compound	space group	case	functional	remark	result
FePdNi (1 0 0)	No. 107	slab thickness = 5.2 Å	r2SCAN meta-GGA	-	E_vac − EF 4.4 eV
CaMgW2O8	No. 82	-	GGA-PBEsol	-	⟨ε∞⟩ 4.173; static refractive index n(0) averaged over directions 2.043; ne − no 0.031
La4GeSb	-	(001) film, about 9 Å thick (on the ordered crystal's own axes)	r2SCAN meta-GGA	-	E_vac − EF 3.5 eV
ScNiF5	No. 15	-	DFT-LDA	not the ground state	calculated E_LUMO − E_HOMO 0.818 eV
NbV2Ga2	-	(001) film, about 10 Å thick ({110} on the underlying tetragonal axes), with Ta for the outermost V	HSE12s	doubtful: the cells may be in different spin or electronic states, so their differences needn't come from the stated change	D(E) averaged from about 0.2 eV below to about 0.2 eV above EF 0.577 states/eV per atom
TaV5C4	-	(100) film, about 12 Å thick (on the ordered crystal's own axes), with Nb for the outermost V	GGA-PBEsol	-	E_vac − EF 4.2 eV
Rb2SeF4Br2	I4/mmm	neutral Se interstitial, 36-atom cell, from the pure elements	r2SCAN+D3(BJ)-ATM	-	E_f 1.1 eV
TiTa2V3C3	No. 156	point defect W_V (site 1 of 3), on 1 of 12 sublattice sites	GGA-PBEsol	-	D(E) averaged from about 0.4 eV below to about 0.4 eV above EF 0.632 states/eV per atom